Computed values

| compound | space group | case | theory | lowest optical phonon frequency at Γ (imaginary shown as negative) [cm^-1] |
|---|---|---|---|---|
| Se4Sn2TaTe2 | C2/m | -1% biaxial strain in the (001) plane | r2SCAN+D3(BJ) | -41.01 |
| Cd3HgSeTe3 | R3m | - | DFT-PBEsol | 20.15 |